Computed values

Calculations on thermal ALD of TaN on N-terminated ε-TaN(10-11) from TaCl5, then NH3 (doses: 10 Pa for 2 s then 100 Pa for 10 s, with 5 s purges) with a mean-field microkinetic model on r2SCAN+rVV10//rev-vdW-DF2 (worse than guessing on published processes) (remark: this model missed its lab check; the model lacks some of a nitride's states, so a lack of growth may be false; self-limited growth, off the film's composition) yield a net growth per cycle (GPC) of N at 400 °C of 0.33 atoms/nm² and a net growth per cycle (GPC) of Ta at 400 °C of 0.22 atoms/nm².